Simulation summary

At the r²SCAN linear response, Monte Carlo level, Sr2NiTeO6 [I4/m] (transition: Néel) shows a linear-response Néel temperature TN of 66 K. Measurements on Sr2NiTeO6 (monoclinic double perovskite, C2/m) find a Néel temperature of 35 K (powder).
According to r²SCAN linear response, Monte Carlo, Sr3Fe2O5 [Cmmm] has a linear-response Néel temperature TN of 246 K.
At the r²SCAN+U linear response, Monte Carlo level, Cs2NiPdF6 [P4/mmm] (transition: Néel) shows a linear-response Néel temperature TN of 467 K.
According to r²SCAN linear response, Monte Carlo, LaAc3Fe4O12 [R-3c] has a linear-response Néel temperature TN of 697 K.
According to r²SCAN linear response, Monte Carlo, AgPdF3 [Pm-3m] has a linear-response Néel temperature TN of 847 K.
At the r²SCAN linear response, Monte Carlo level, La2CrTcO8 [P-1] (transition: Néel) shows a linear-response Néel temperature TN of 95 K.
At the r²SCAN linear response, Monte Carlo level, MgMn4Te5 [Cmcm] (transition: Néel) shows a linear-response Néel temperature TN of 302 K.
According to r²SCAN linear response, Monte Carlo, RbFeTe2 [C2/c] has a linear-response Néel temperature TN of 347 K.
At the r²SCAN linear response, Monte Carlo level, NaFeCrO5 [C2/c] (transition: Néel) shows a linear-response Néel temperature TN of 333 K.
According to r²SCAN linear response, Monte Carlo, CrPS4 [C2/m] has a linear-response Néel temperature TN of 54 K. Measurements on it find a Néel temperature of 36 K (bulk, A-type, approximate).
At the r²SCAN linear response, Monte Carlo level, Co2O(PO4) [C2/c] (transition: Néel) shows a linear-response Néel temperature TN of 488 K.
According to r²SCAN linear response, Monte Carlo, GaRuO4 [I41md] (transition: Néel) has a linear-response Néel temperature TN of 212 K.
At the r²SCAN linear response, Monte Carlo level, CaOs2O6 [R32] shows a linear-response Néel temperature TN of 775 K.
According to r²SCAN linear response, Monte Carlo, NiO [P63/mmc] (transition: Néel) has a linear-response Néel temperature TN of 456 K. In the lab, NiO (Fm-3m) shows a Néel temperature of 524 K.
According to r²SCAN linear response, Monte Carlo, KFe2OF5 [P4/mmm] (transition: Néel) has a linear-response Néel temperature TN of 538 K.
At the r²SCAN linear response, Monte Carlo level, VSiO3 [R-3] shows a linear-response Néel temperature TN of 644 K.
At the r²SCAN linear response, Monte Carlo level, Ni2TeSe [P-6m2] shows a linear-response Néel temperature TN of 504 K.
According to r²SCAN linear response, Monte Carlo, Ca3Fe2O5Br2 [Cmmm] has a linear-response Néel temperature TN of 634 K.
At the r²SCAN linear response, Monte Carlo level, BaSrNi2O4 [C2/m] (transition: Néel) shows a linear-response Néel temperature TN of 328 K.
According to r²SCAN linear response, Monte Carlo, Ac2Cu2O5 [Cmcm] has a linear-response Néel temperature TN of 315 K.
At the r²SCAN linear response, Monte Carlo level, LiNi2FeO4 [I4/mmm] (transition: Néel) shows a linear-response Néel temperature TN of 350 K.
At the r²SCAN linear response, Monte Carlo level, LiCd2FeTe4 [Pm] shows a linear-response Néel temperature TN of 235 K.
According to PBE+U linear response, Monte Carlo, Tl4Cu2Fe4O9 [P-1] (transition: Néel) has a linear-response Néel temperature TN of 592 K.
At the r²SCAN linear response, Monte Carlo level, La2GaMoO6 [P21/c] (transition: Néel) shows a linear-response Néel temperature TN of 300 K.
According to r²SCAN linear response, Monte Carlo, Co3Fe4AlO12 [R3c] has a linear-response Néel temperature TN of 615 K.
According to r²SCAN linear response, Monte Carlo, KFeS2 [C2/c] (transition: Néel) has a linear-response Néel temperature TN of 351 K. In the lab, KFeS2 (C2/c) shows a Néel temperature of 250 K (single crystal, neutron diffraction).
At the r²SCAN linear response, Monte Carlo level, Ruddlesden–Popper Sr2FeO3F shows a linear-response Néel temperature TN of 396 K. When Sr2FeO3F (K2NiF4 type) is measured, the Néel temperature is 358 K.
At the r²SCAN linear response, Monte Carlo level, SrFe2O3Cl2 [Immm] shows a linear-response Néel temperature TN of 490 K.
According to r²SCAN linear response, Monte Carlo, SrFe2Se4 [I4/m] has a linear-response Néel temperature TN of 542 K.
According to r²SCAN+U linear response, Monte Carlo, alpha-Fe2O3 (transition: Néel) has a linear-response Néel temperature TN of 808 K. Measurements on it find a Néel temperature of 948 K (α, weak ferromagnetism).
According to r²SCAN linear response, Monte Carlo, MnTe [Pnma] has a linear-response Néel temperature TN of 223 K. Measurements on MnTe (P63/mmc) find a Néel temperature of 307 K (thermopower in magnetic field).
At the PBE linear response, Monte Carlo level, K2MnP [P4/nmm] (transition: Néel) shows a linear-response Néel temperature TN of 295 K.